| Compound | Symmetry | Method | Remark | Calculated band gap [eV] |
|---|---|---|---|---|
| BiNSe2F6 | Cmmm | HSE06+D3 | doubtful: two programs disagree under rev-vdW-DF2 | 1.82 |